Simulation summary

r2SCAN meta-GGA run on ScZrPdCu [F-43m] finished: Cu 3d orbital occupancy per atom = 9.7, centroid of the occupied Cu 3d PDOS (E_F = 0) = -3.34 eV
r2SCAN meta-GGA run on PuRhGa [P-62m] finished: Pu 6d orbital occupancy per atom = 2.4, centroid of the occupied Pu 6d PDOS (E_F = 0) = -2.84 eV, Pu 5f orbital occupancy per atom = 5.3, centroid of the occupied Pu 5f PDOS (E_F = 0) = -1.12 eV, Rh 4d orbital occupancy per atom = 8.2, centroid of the occupied Rh 4d PDOS (E_F = 0) = -2.73 eV